First-principles data

SnSiGe2 (No. 156); SG4; min. optical phonon freq. at Γ (imag. as negative) 33.05 cm-1
Al3InAsSb3 (No. 160), in the GaAl3AsSb3 lattice; DFT-HSE06; min. optical phonon freq. at Γ (imag. as negative) 32.10 cm-1
InCrHf2 (No. 123), [100] axis strained uniaxially by +0.8%; DFT-r2SCAN; min. optical phonon freq. at Γ (imag. as negative) 83.11 cm-1
Mo3Nb2Ti (No. 35); MACE-MPA-0 (machine-learned potential); min. optical phonon freq. at Γ (imag. as negative) 54.94 cm-1
AgScS2 (No. 5); DFT-r2SCAN; min. optical phonon freq. at Γ (imag. as negative) 42.95 cm-1; κl,avg (300 K) 1.320 W/m·K; isotopically pure lattice thermal conductivity κ_pure at 300 K, averaged over x, y and z 1.322 W/m·K
ZnCoMn2 (No. 99); PET-OMat-S (machine-learned potential); min. optical phonon freq. at Γ (imag. as negative) 160.2 cm-1
WSn2S5Se (No. 156); r²SCAN+rVV10; min. optical phonon freq. at Γ (imag. as negative) 21.57 cm-1
Sn7S2Se2Te3 (No. 12); MACE-MPA-0 (machine-learned potential); min. optical phonon freq. at Γ (imag. as negative) -25.56 cm-1
Nb3C2As (No. 194); PET-OMat-S (machine-learned potential); min. optical phonon freq. at Γ (imag. as negative) 74.39 cm-1
Hg3CdSeTe3 (No. 160); DFT-r2SCAN; min. optical phonon freq. at Γ (imag. as negative) 10.04 cm-1; κl,avg (300 K) 0.387 W/m·K; basal-plane (⊥ c) lattice thermal conductivity at T = 300 K 0.368 W/m·K; lattice thermal conductivity parallel to c (300 K) 0.425 W/m·K; isotopically pure lattice thermal conductivity κ_pure at 300 K, averaged over x, y and z 0.388 W/m·K
Mg3Cd2S3Se2 (No. 44); PET-OMAD-S (machine-learned potential); min. optical phonon freq. at Γ (imag. as negative) 35.52 cm-1
KAsF4 (No. 5), (001) in-plane biaxial strain of +1.5%; DFT-PBEsol; min. optical phonon freq. at Γ (imag. as negative) 71.59 cm-1; mean electronic dielectric constant ε∞ 2.197; n_avg (long-wavelength limit, mean over directions) 1.482